First-principles data

a-In–Ga–Zn–O with cation ratio In:Ga:Zn = 3:1:2, O atom (of a hydroxyl; neighbours Zn at 2.09 Å (which has 4 O), In at 2.20 Å (5 O), In at 2.33 Å (6 O); H at 0.984 Å; 0.98 Å from the defect) at interstitial H (charge -1; as a hydroxyl; nearest metals Zn at 2.3 Å, Zn at 2.5 Å, In at 2.8 Å, In at 2.8 Å and Zn at 2.9 Å) by LAK on r2SCAN geometries (remark: such values missed their lab check; a learned potential made the glass; it may ionize in a larger cell; metals trap two of the electrons, and in HSE06 such forms are almost never as stable as charge +1) -> ¹⁷O quadrupole coupling constant (C_Q) -5.29 MHz, EFG asymmetry parameter η 0.20
a-SiO2 with an OH site density of 4.1 sites/nm², reaction O-H* + MoCl5 → O-MoCl4* + HCl at a full inhibitor layer of 2,2,6,6-tetramethyl-3,5-heptanedione (enol) (bound by Hthd + OH* → C11H19O2* + H2O; 1.4 per nm²), surface cell area 1.45 nm², p = 10 Pa by transition-state theory on rev-vdW-DF2//r2SCAN+rVV10 (remark: not checked against measurements; one patch of a glass that a learned potential made; the reference layer relaxed to a lower form; the slab has a lower form; with estimated vibrations) -> Arrhenius Ea of the reaction from the adsorbed state at 400 °C 1.03 eV, log10 of the rate constant from the adsorbed state in s⁻¹ at 400 °C 3.5, log10 of the reverse rate constant in s⁻¹ at 400 °C 10.3, log10 of the reactive uptake coefficient at 400 °C -9.8
O-deficient site (V_O) with added H close to the a-SiO2/a-InGaZnO4 interface, a-InGaZnO4 side of interface 1, d = 2.2 Å by HSE06 (remark: one site in one model; the passivant doesn't stay bonded at the defect; its depth differs with its charge) -> net spin moment of the cell at charge +2 1 μ_B, nearest-neighbor distance of the H atom, to O, charge state +2 0.982 Å, atomic charge of H in the intrinsic atomic orbital basis, charge state +2 0.38 e, Hirshfeld spin moment of the Ga atom carrying the most spin, charge state +2 0.33 μ_B
hydroxylated monoclinic HfO2(-111), with 2.3 terminal OH, 2.3 bridging OH and 2.3 H2O per nm², band of the torsion of OH2 bonded to Hf (3 modes per cell), 1.3 nm² cell by r2SCAN+rVV10 (remark: such values missed their lab check in r2SCAN+rVV10) -> intensity-weighted centroid of the harmonic frequencies 541 cm-1, harmonic wavenumber after deuteration (H → D) 393 cm-1
adsorbate-free Si(001)-(2×1), reaction PCl3(g) → PCl2* + Cl* (dissociative adsorption; the two halves go to opposite ends of two neighbouring dimers) at whichever two nearby dimer atoms give the lowest path (bare Si and bare Si), surface supercell of 2.36 nm² by transition-state theory on HSE06-D3(BJ)//r2SCAN+rVV10 (remark: r2SCAN+rVV10 missed its lab check on barriers) -> log10[k(1000 °C)/s⁻¹], starting from the adsorbed state 10.5
Σ29 (520)[001] symmetric tilt grain boundary in fcc Rh by LAK + Landauer transport (remark: the same calculation in r2SCAN missed its lab check) -> specific resistance 0.460 fΩ m², average electron reflection coefficient 52.3 %, G/A (Landauer) 1.136 ×10¹⁵ S/m²
clean (110) surface of NiAl, Si atom (bonded to 2 F, and to 2 Ni of the surface) of intact adsorbed SiF2, adsorption density 1.08 nm⁻² by r2SCAN ΔSCF on r2SCAN+rVV10 geometries (remark: not checked against measurements) -> XPS chemical shift of Si 2p3/2 vs. Si bonded to 2 F in SiF2(g) (adsorbate-free surface work function added) -4.46 eV, initial-state contribution to ΔCEBE(Si 2p3/2) w.r.t. Si bonded to 2 F in an isolated SiF2 molecule, with the work function φ of the adsorbate-free slab added 0.14 eV, screening contribution to the Si 2p3/2 binding energy shift with respect to Si bound to 2 F in gaseous SiF2, with the work function of the adsorbate-free surface added -4.60 eV
unstrained Si0.25Ge0.75(001) with an overlayer of SiO2, Si atom (bonded to 4 O at 1.61 to 1.63 Å; 5.6 Å into the amorphous SiO2 from the interface) in a stack by PBEsol ΔSCF on HSE06 geometries (remark: atoms' shifts narrowly missed their lab check; one small model of the interface; the alloy is an ordered stand-in; the frozen core made Si's shifts 12% too large in test molecules; includes this model's interface dipole) -> Si 2p CLS vs. mean BE inside Si0.25Ge0.75 4.08 eV, Si 2p BE shift due to initial-state effects, relative to the average BE inside the Si0.25Ge0.75 1.54 eV, Si 2p binding-energy shift due to final-state effects (reference: average line inside the Si0.25Ge0.75) 2.54 eV